First-principles data

[r2SCAN+rVV10] clean Cu(111) surface, Cl atom (in Cl4Mo; bonded to Mo, and to 2 Cu of the surface; one of 2 alike) of the adsorbed product of the step MoCl5 → MoCl4* + Cl*, adsorbate coverage of 1.14 per nm² (remark: the product may have lower forms): r(Cl-Mo) = 2.47 Å, shortest Cl–Cu bond length to the surface = 2.45 Å, longest Cl–Cu bond length to the surface = 2.60 Å, height above the topmost non-hydrogen atom of the adsorbate-free surface = 2.2 Å
[r2SCAN+rVV10] bare (111) slab of bixbyite-phase In2O3, Cl atom (in ClMoO2; bonded to Mo) of reacted MoO2Cl2 (split into ClMoO2 (on In and O) and Cl (on In)), adsorbate coverage of 0.56 per nm² (remark: other products may be lower): r(Cl-Mo) = 2.25 Å, height above the topmost non-hydrogen atom of the adsorbate-free surface = 3.8 Å